## monoclinic ZrO2(-111), hydroxylated (4.5 bridging OH per nm²), MoO2Cl2 adsorbed on a full inhibitor layer of acetic acid (bound by AcOH + OH* → C2H3O2* + H2O; 4.5 per nm²), less one molecule per cell,, 1.33 nm² cell, gas at 10 Pa
transition-state theory on optB88-vdW//r2SCAN+rVV10 results
remark: not checked against measurements; with estimated vibrations
log10 of the equilibrium fractional coverage by the intact molecule, ignoring reactions (400 °C): -0.6